ωB97M-V//ωB97X-D3(BJ) gives gaseous HfMeCl2 (name: dichloro(methyl)hafnium) a Hf 5d weight in the hole orbital created by vertical ionization of 64 %, a Hf 6s weight in the hole orbital created by vertical ionization of 29 %, a hole-orbital weight outside the occupied free-atom shells (vertical ionization) of 7 % and an RMS radius of the vertically ionized orbital of 1.6 Å.
ωB97M-V//ωB97X-D3(BJ) gives gaseous HfF(NH3) (name: amminefluorohafnium) (remark: spin-contaminated) a Hf 5d weight in the hole orbital created by vertical ionization of 85 %, a Hf 6s weight in the hole orbital created by vertical ionization of 7 %, a hole-orbital weight outside the occupied free-atom shells (vertical ionization) of 8 % and an RMS radius of the vertically ionized orbital of 1.5 Å.
ωB97M-V//ωB97X-D3(BJ) predicts that gaseous Hf(NCO) (name: (isocyanato)hafnium) (remark: spin-contaminated) has a Hf 5d weight in the hole orbital created by vertical ionization of 90 %, a hole-orbital weight outside the occupied free-atom shells (vertical ionization) of 10 % and an RMS radius of the vertically ionized orbital of 1.4 Å.
ωB97M-V//ωB97X-D3(BJ) gives gaseous Hf(EtCp)(NMe2)2 (name: bis(dimethylamido)(ethylcyclopentadienyl)hafnium) a Hf 5d weight in the hole orbital created by vertical ionization of 64 %, a Hf 6s weight in the hole orbital created by vertical ionization of 24 %, a C 2p weight in the hole orbital created by vertical ionization of 6 %, a hole-orbital weight outside the occupied free-atom shells (vertical ionization) of 4 % and an RMS radius of the vertically ionized orbital of 1.8 Å.
ωB97M-V//ωB97X-D3(BJ) predicts that gaseous HfH2 (name: hafnium dihydride) (remark: spin-contaminated) has a Hf 5d weight in the hole orbital created by vertical ionization of 50 %, a Hf 6s weight in the hole orbital created by vertical ionization of 40 %, a hole-orbital weight outside the occupied free-atom shells (vertical ionization) of 8 % and an RMS radius of the vertically ionized orbital of 1.7 Å.